With PBE0-D3(BJ)//ωB97X-D3(BJ), we obtain for gas-phase negative ion formation via e⁻ + ZrCl3(NC4H8) → ZrCl2(NC4H8) + Cl⁻ (ligand: pyrrolidino) (remark: not checked against measurements) a reaction threshold energy from thermochemistry at 0 K of 1.46 eV.
With B2GP-PLYP-D3(BJ)//ωB97X-D3(BJ), we obtain for the gas-phase ion-pair formation e⁻ + GeMe3(OPh) → GeMe2(OPh)⁺ + CH3⁻ + e⁻ (remark: not checked against measurements) a reaction threshold energy from thermochemistry at 0 K of 9.78 eV.